| Crystal | Symmetry | Case | Method | Result |
|---|---|---|---|---|
| AlCuNi | Imm2, No. 44 | - | DFT-PBE | lattice constant a 2.747 Å; lattice constant b 3.302 Å; lattice constant c 8.066 Å; density 6.773 g/cm³; mean distance to the nearest neighbour 2.511 Å; shortest distance between two atoms 2.492 Å |
| Ge5SiN8 | I-4, No. 82 | O_N center (next to 3 Ge), substituted fraction x = 1/16 | DFT-PBEsol | lattice constant a 6.846 Å; lattice constant c 6.670 Å; mean distance from the doped site to its 3 nearest neighbours 1.928 Å; change in volume per atom 1.475 % |
| V2ZnO6 | C2, No. 5 | - | DFT-PBE | lattice constant a 10.23 Å; lattice constant b 3.656 Å; lattice constant c 6.886 Å |
| InCo2ZrSc | Cmmm, No. 65 | - | DFT (LDA) | lattice constant a 9.662 Å; lattice constant b 9.947 Å; lattice constant c 3.296 Å; density 7.734 g/cm³; mean distance to the nearest neighbour 2.540 Å; mean distance from Zr to its 6 nearest neighbours 2.629 Å |